According to HSE06 ΔSCF on r2SCAN+rVV10 geometries, a surface O atom (bonded to H and Si, and to Zr of the adsorbate; 0.1 Å above the adsorbate-free surface's top heavy atom; one of 2 alike) beside intact adsorbed ZrF4 on α-cristobalite SiO2(101) surface with 4.9 single silanol groups per nm² (adsorption density 0.61 nm⁻²) (remark: its lab check passed, but had no case like this) has a core-level O 1s binding energy (from the vacuum level of the adsorbate-free surface, calibrated to one measured line) of 539.65 eV and a core-level O 1s binding-energy shift (relative to the substrate's own line) of 1.70 eV.
At the r2SCAN ΔSCF on r2SCAN+rVV10 geometries level, an O atom (in OS; bonded to S) of reacted SOCl2 (split into OS (on Rh) and 2 × Cl (on Rh)) on uncovered (111) face of rhodium (adsorption density 1.01 nm⁻²) (remark: other products may be lower) shows a core-level O 1s binding energy (from the Fermi level, calibrated to one measured line) of 529.82 eV.
According to r2SCAN ΔSCF on r2SCAN+rVV10 geometries, a surface O atom (bonded to 3 Hf, and to Mg of the adsorbate; 1.2 Å below the adsorbate-free surface's top heavy atom) beside intact adsorbed MgCp2 on hydroxylated (-111) surface of monoclinic HfO2 with 2.3 terminal and 2.3 bridging OH groups per nm² (adsorption density 0.76 nm⁻²) (remark: its lab check passed, but had no case like this; partly dissociated, with a bond stretched by over 18%) has a core-level O 1s binding energy (from the vacuum level of the adsorbate-free surface, calibrated to one measured line) of 534.97 eV, a core-level O 1s binding-energy shift (relative to the substrate's own line) of -0.23 eV, an initial-state part of the O 1s shift (relative to the substrate's own line) of -0.26 eV and a final-state (screening) part of the O 1s shift (relative to the substrate's own line) of 0.03 eV.
At the HSE06 ΔSCF on r2SCAN+rVV10 geometries level, an O atom (bonded to C) of intact adsorbed CoCp(CO)2 on am-Al2O3 with a surface OH concentration of 7.2 per nm² (adsorption density 0.90 nm⁻²) (remark: its lab check passed, but had no case like this; one small patch, and a learned potential made the glass; the surface is metastable, as it has a lower form) shows a core-level O 1s binding energy (from the vacuum level of the adsorbate-free surface, calibrated to one measured line) of 539.22 eV and a core-level O 1s binding-energy shift (relative to the substrate's own line) of 3.23 eV.
At the RPBE ΔSCF on r2SCAN+rVV10 geometries level, an O atom (in C8H10O2Ru; bonded to C, and to 2 Mo of the surface; one of 2 alike) of the adsorbed product of the step Ru(dmbd)(CO)3 → Ru(dmbd)(CO)2* + CO* (dmbd = 2,3-dimethylbutadiene) on uncovered (110) face of molybdenum (adsorption density 0.89 nm⁻²) (remark: its lab check passed, but had no case like this; the product may have lower forms) shows a core-level O 1s binding energy (from the Fermi level, calibrated to one measured line) of 531.29 eV.
At the PBEsol ΔSCF on r2SCAN+rVV10 geometries level, a surface O atom (bonded to 3 Ru, and to Hf of the adsorbate; 0.1 Å above the adsorbate-free surface's top heavy atom) beside intact adsorbed Hf(OMe)4 on Ru(0001) slab with an ordered (2×2) overlayer of O adatoms in threefold hcp positions (¼ monolayer) (adsorption density 0.99 nm⁻²) (remark: its lab check passed, but had no case like this) shows a core-level O 1s binding energy (from the Fermi level, calibrated to one measured line) of 530.77 eV.
At the r2SCAN ΔSCF on r2SCAN+rVV10 geometries level, an O atom (in C5HF6O2; bonded to C, and to In of the surface) of reacted hexafluoroacetylacetone (enol) (split into C5HF6O2 (on In and Zn) and H (on O)) on bare non-crystalline InGaZnO4 (adsorption density 0.86 nm⁻²) (remark: its lab check passed, but had no case like this; one small patch, and a learned potential made the glass; other products may be lower) shows a core-level O 1s binding energy (from the vacuum level of the adsorbate-free surface, calibrated to one measured line) of 538.21 eV, a core-level O 1s binding-energy shift (relative to the substrate's own line) of 2.17 eV, an initial-state part of the O 1s shift (relative to the substrate's own line) of 1.58 eV and a final-state (screening) part of the O 1s shift (relative to the substrate's own line) of 0.59 eV.